Computed values

According to PET-OMAD-S (machine-learned potential), barium molybdenum tungsten oxide (Ba6MoW3O18) [R3] has a transverse speed of sound in a polycrystal of 1.933 km/s and an elastic Debye temperature of 264.7 K.
At the PET-OMAD-S (machine-learned potential) level, Hg5 Se4 Te4 Zn3 [P1] shows a transverse speed of sound in a polycrystal of 1.497 km/s and an elastic Debye temperature of 163.0 K.
At the SevenNet-0 (machine-learned potential) level, lanthanum yttrium tin nitride (La2Y4Sn3N2) [I-4m2] shows a transverse speed of sound in a polycrystal of 1.796 km/s and an elastic Debye temperature of 201.2 K.
At the PET-OMat-S (machine-learned potential) level, Be2 Hg2 Mg1 Se3 Te2 [Cm] shows a transverse speed of sound in a polycrystal of 1.803 km/s and an elastic Debye temperature of 202.1 K.
At the MACE-MPA-0+D3(BJ) (machine-learned potential) level, As1 K4 P3 Si2 [Cm] shows a transverse speed of sound in a polycrystal of 2.209 km/s and an elastic Debye temperature of 247.1 K.
According to PET-OMat-S (machine-learned potential), As3 Cd3 Pb1 Sb3 Sn2 [Cm] has a transverse speed of sound in a polycrystal of 1.534 km/s and an elastic Debye temperature of 159.2 K.
At the PBEsol level, Pt2Ni3Cu intermetallic [P4/mmm] shows a transverse speed of sound in a polycrystal of 2.568 km/s and an elastic Debye temperature of 372.1 K.
At the PET-MAD-S 1.6 (machine-learned potential) level, niobium molybdenum nitride (NbMo2N3) [P6322] shows a transverse speed of sound in a polycrystal of 4.329 km/s and an elastic Debye temperature of 658.3 K.
According to PET-OMAD-S (machine-learned potential), Pb6 S8 Se1 Sn6 Te3 [Cm] has a transverse speed of sound in a polycrystal of 1.870 km/s and an elastic Debye temperature of 207.9 K.
At the PET-OMat-S (machine-learned potential) level, Fe2RuNi2Cu intermetallic [C2] shows a transverse speed of sound in a polycrystal of 2.825 km/s and an elastic Debye temperature of 412.9 K.
At the PET-OMat-S (machine-learned potential) level, Ta4CoRu7Al4 [P-43m] shows a transverse speed of sound in a polycrystal of 3.190 km/s and an elastic Debye temperature of 432.9 K.
According to SevenNet-l3i5 (machine-learned potential), As2 Cs1 F8 K1 [C2] has a transverse speed of sound in a polycrystal of 1.313 km/s and an elastic Debye temperature of 159.7 K.
At the PET-OMat-S (machine-learned potential) level, Ca1 Cu1 Ge3 Pd2 Sr1 [P1] shows a transverse speed of sound in a polycrystal of 2.038 km/s and an elastic Debye temperature of 247.8 K.
At the Stillinger-Weber (force field) level, Cd3 Se1 Te4 Zn2 [Cm] shows a transverse speed of sound in a polycrystal of 1.981 km/s and an elastic Debye temperature of 211.5 K.
At the r2SCAN level, Ba2 Ga2 Ge2 Pb1 Pt2 Sn1 [C2] shows a transverse speed of sound in a polycrystal of 2.003 km/s and an elastic Debye temperature of 230.5 K.
According to PET-OMat-S (machine-learned potential), Ti4Hf2Ir4Co2AlGa3 [Fmm2] has a transverse speed of sound in a polycrystal of 2.077 km/s and an elastic Debye temperature of 280.8 K.